Calculated properties

Q: What does r²SCAN molecular dynamics give for the recoil ejection of Hf from the surface of unterminated amorphous HfO2 (kick along the outward normal to the Hf atom, which has 5 Hf-O bonds to the surface and lies 1.85 Å below the highest atom, 1.19 nm² cell at 0 K) (remark: not checked against measurements; a learned potential made the glass)?
A: The estimated outward translational kinetic energy of emitted HfO2 far from the surface, given a recoil of 21.9 eV is 2.06 eV, the estimated outward translational kinetic energy of emitted HfO2 far from the surface, given a recoil of 26.53 eV is 4.83 eV and the estimated outward translational kinetic energy of emitted HfO2 far from the surface, given a recoil of 33.01 eV is 8.23 eV.